Simulation summary

## Sr2Sn(Se4)(OH)6·6H2O (P-1, No. 2)
HSE06 + spin-orbit coupling results
thermopower of the undoped material at 900 K assuming DOS-proportional scattering: -840 uV/K